First-principles data

Compound & Symmetry & Case & Functional & Remark & Result \\
\hline
single Rh adatom on a MoSe$_2$ monolayer & - & - & r2SCAN+rVV10 & - & nearest-neighbour distance to Se at the preferred adsorption site 2.35 Å; adsorption height at the most stable site, measured from the clean surface's topmost atom 1.23 Å; Bader charge at the preferred adsorption site 0.09 e; adatom local spin magnetic moment, magnitude, by Hirshfeld analysis at the energetically most favorable site 0.68 Bohr magnetons \\
dissociation of InF$_3$(CO)⁻ as a loose aggregate of pieces to a loose InF$_2$(CO)⁻ aggregate plus F, in vacuo & - & - & ωB97M-V//ωB97X-D3(BJ) & not checked against measurements & dissociation energy at 0 K 3.62 eV \\
wurtzite GaN & P63mc & Co on Ga's site, charge +1, spin 5/2, about C3v symmetry, nucleus: Ga with 4 N at 1.93 to 1.98 Å, 3.2 Å from the atom with the most spin, mean of 6 alike & r2SCAN on HSE06 geometries & the isotropic part lacks core polarization; in a test radical the isotropic part was over 25% off the all-electron value & isotropic hf interaction constant a of ⁶⁹Ga -3.15 MHz; axial hyperfine coupling constant b of ⁶⁹Ga (with A∥ = a + 2b) 1.60 MHz \\
interstitial O near the interface of amorphous Al2O3 on amorphous In3GaZn2O8 & - & 2.2 Å into the amorphous Al2O3 from interface 1, bonded to 1 Al + 1 In + 1 O at charge +2, bonded to 2 Al + 1 In at charge -2, Fermi level at the VBM of amorphous In3GaZn2O8, against O2 molecules & r2SCAN & one site in one model; not converged with the cell's size; not checked against measurements & formation energy for a defect charge of -1 1.96 eV \\
aqueous-phase reaction of Ga(OH)$_2$(NHGaF$_2$(H$_2$O))(H$_2$O) with H$_2$O$_2$ to give GaF$_2$(OOH)(H$_2$O) and Ga(OH)$_2$(NH$_2$)(H$_2$O) & - & in pure water, 1 M undissociated molecules, continuum solvation only & DLPNO-CCSD(T)/CBS//B3LYP-D4 plus ωB97M-V/SMD solvation & checked against only a few measurements & reaction Gibbs energy Δ$_r$G at 25 °C 10.0 kJ/mol \\
zircon-type HfSiO$_4$ & - & (Ti$_{\mathrm{Hf}}$–N$_{\mathrm{O}}$) defect complex, charge 0, spin 1/2, about Cs symmetry, nucleus: O with 1 Si at 1.62 Å, 1 Hf at 2.09 Å and 1 Ti at 2.26 Å, 2.75 Å from the atom with the most spin, mean of 2 alike & DD-PBE0 on HSE06 geometries & - & a$_{iso}$(¹⁷O) -4.00 MHz; uniaxial hyperfine constant b of the oxygen-17 nucleus (A∥ = a + 2b) -2.30 MHz; eQV_zz/h at the ¹⁷O nucleus 3.19 MHz; local spin population from Voronoi analysis 0.011 electrons \\
Ag atom inserted into amorphous Si$_3$N$_4$ & - & q = +1 e, Fermi level in mid-gap, arithmetic mean over the global-minimum sites of the cells & DD-PBE0 on r2SCAN geometries & not checked against measurements; a learned potential made the glass; the guest binds to a flaw of the glass in some cells & insertion energy relative to an isolated Ag atom -1.02 eV \\
a-InGaZnO (In:Ga:Zn = 1:3:2) & - & Zn atom (bonded to 4 O; to 5 O without the defect; 2.38 Å from the defect) at an O vacancy (charge +2; the missing O was bonded to 1 In, 2 Ga and 1 Zn; nearest metals In at 2.0 Å, Ga at 2.3 Å, Zn at 2.4 Å, Ga at 2.4 Å and In at 2.7 Å) & r2SCAN & not checked against measurements; a learned potential made the glass; includes a lasting rearrangement of the glass; without the cell's charged background, about 0.2 eV higher per unit of positive charge; with the core hole its sign may differ & initial-state chemical shift of the Zn 1s binding energy from its mean in the defect-free film 0.00 eV; initial-state Zn 1s core-level binding energy shift relative to the same atom in the defect-free structure 0.22 eV \\
amorphous indium-gallium oxide (1:2 In:Ga) & - & In atom (neighbours O at 2.04, 2.13, 2.15 and 2.21 Å; nearest metal In at 3.14 Å; 3.73 Å from the defect) with the most spin in its sphere at an O vacancy holding one H (charge 0; as H on metal; the missing O was bonded to 4 In; nearest metals In at 2.0 Å, In at 2.3 Å, In at 2.4 Å, Ga at 3.4 Å and Ga at 3.6 Å) & LAK on r2SCAN geometries & not checked against measurements; a learned potential made the glass; it may ionize in a larger cell; the isotropic part lacks core polarization; this form is never the stable one in HSE06 & ¹¹⁵In isotropic hyperfine coupling constant 3201 MHz; ¹¹⁵In hyperfine coupling tensor principal component (smallest in magnitude) 3182 MHz; ¹¹⁵In HFCC (intermediate-magnitude principal component) 3186 MHz; largest-magnitude principal value of the ¹¹⁵In hyperfine tensor 3236 MHz \\
RhSi & Pnma, no. 62 & suspended 0.94 nm diameter [100]-oriented nanowire, 28 atoms per unit cell, composition Rh$_{14}$Si$_{14}$ & r2SCAN & not checked against measurements; partly reconstructed from the ideal cut & per-atom excess energy E$_{exc}$ vs. bulk (0 K) 0.695 eV atom⁻¹; excess energy normalized by the nominal surface area at 0 K 1.91 J/m2 \\
water-induced Al–N bond scission in aqueous Al(NH$_2$)$_2$(NH$_3$)-NHAl(NH$_2$)$_2$(NH$_3$) (a molecular model of AlN) & - & hydrolytic cleavage in neat water with 3 additional explicit waters & LC-ωPBE-D3(BJ)/SMD//B3LYP-D4 & this method missed its lab check; the metal has fewer neighbors than in many solids, so may react far more easily than its film; the metal may hold too few waters; ωB97M-V's barriers on metals are below measured ones; forms with a further bridge, which can be much lower, were left out & largest free energy barrier at 25 °C measured from the reactants or any preceding minimum 35.5 kJ/mol; common logarithm of the transition-state theory (TST) rate per bond per second in pure water at 25 °C 6.6 \\
Nd-substituted polar orthorhombic HfO$_2$ with Nd on 6.25% of cation sites and 1.56% of the O sites vacant to compensate it & - & (111) epitaxial film, biaxial strain of -2%, alloy modelled by one Hf$_{30}$Nd$_2$O$_{63}$ SQS, spatially uniform switching via a tetragonal structure & LDA & not checked against measurements & polarisation switching barrier 59.8 meV per formula unit; energy of the polarization-reversed state with respect to the starting state, for a fixed dopant arrangement 38.6 meV per formula unit; spontaneous polarisation along c, taken as half the switched charge 51.9 μC/cm² \\
amorphous indium-gallium oxide (2:1 In:Ga) & - & O atom (bonded to 4 In; 2.73 Å from the defect) at an O vacancy holding two H (charge +2; as one H on metal and a hydroxyl; the missing O was bonded to 4 In; nearest metals In at 2.1 Å, In at 2.2 Å, In at 2.5 Å, In at 2.6 Å and Ga at 3.6 Å) & HSE06 on r2SCAN geometries & such values missed their lab check; a learned potential made the glass & C_Q (e²qQ/h) of ¹⁷O -2.92 MHz \\
α-cristobalite SiO2(101) with 4.9 single silanols per nm² & - & N atom (in ClH3NSi; bonded to 2 H and Si; accepting an H bond from O, donating an H bond to O) of the adsorbed product of the step O-SiHCl2* + NH3 → O-SiHCl(NH2)* + HCl (earlier: SiHCl3 binds at O-H and loses Cl as HCl), coverage 0.61 per nm² & r2SCAN+rVV10 & the product may have lower forms & length of the shortest nitrogen–hydrogen bond 1.01 Å; maximum bond distance r$_{max}$(N–H) 1.02 Å; bonded N–Si distance 1.72 Å; d(H···A) of the H-bond accepted from O 1.83 Å; hydrogen-bond distance from the donated H to the O acceptor 2.20 Å; height relative to the topmost heavy atom of the surface before adsorption 1.4 Å \\
a-InGaZnO (In:Ga:Zn = 2:3:1) & - & O atom (bonded to 1 In, 1 Ga and 1 Zn; 2.88 Å from the defect) at an O vacancy holding two H (charge +2; as one H on metal and a hydroxyl; the missing O was bonded to 1 In and 2 Ga; nearest metals Ga at 1.9 Å, In at 2.1 Å, Ga at 2.5 Å, In at 3.1 Å and Ga at 3.5 Å) & HSE06 on r2SCAN geometries & such values missed their lab check; a learned potential made the glass & C_Q (e²qQ/h) of ¹⁷O 4.57 MHz \\
Te-site-doped 2H-MoTe$_2$ (P63/mmc) with an atomic ratio Br/(Te + Br) of 1% (2.6×10²⁰ cm⁻³) & - & bulk, supercell with neutral dopants, fixed undoped r2SCAN+rVV10 lattice, Wyckoff site symmetry m, spin-orbit coupling omitted & r2SCAN on r2SCAN+rVV10 geometries & not checked against measurements; another form is close in energy, and other methods may prefer it & net magnetic moment per dopant 1 Bohr magnetons; local magnetic moment of Br 0.01 Bohr magnetons; contribution of Br's neighbours to the magnetic moment 1.18 Bohr magnetons \\